fluorinated (111) surface of cubic bixbyite In2O3 with 3.4 bridging F atoms per nm², surface In atom (bonded to 5 O, and to O of the adsorbate; 1.5 Å below the adsorbate-free surface's top heavy atom; one of 2 alike) beside reacted HCOOH (split into CHO2 (on In) and H (on O)), θ = 0.56 nm⁻² by r2SCAN ΔSCF on r2SCAN+rVV10 geometries (remark: its lab check passed, but had no case like this; other products may be lower) -> In 3d5/2 chemical shift referenced to the substrate's own In 3d5/2 line 0.38 eV, initial-state contribution to the In 3d5/2 core-level shift relative to the substrate peak 0.24 eV, screening component of the substrate-referenced indium 3d5/2 binding-energy shift 0.14 eV